Y₂Se₂S (P-1) was studied in r²SCAN+D3(BJ) (remark: doubtful: it includes the strain energy of another functional's geometry), where its alloy formation enthalpy from the C2/m parent compounds Y₂Se₃ and Y₂S₃ equals -1.744 meV per atom.